Computed values

## K2PbHfTe4 (space group P2/m)
DFT-HSE06 results
atomic volume: 35 Å^3/atom

## ZrScAg2Ga2 (space group C2/m)
DFT-r2SCAN results
density of states within about 0.4 eV of the Fermi energy: 0.632 states/eV per atom
ω_max(Γ) of the simulation cell: 241.6 1/cm
excess enthalpy over a mechanical mixture of P63/mmc ScAgGa and P63/mmc ZrAgGa: 2.555 meV per atom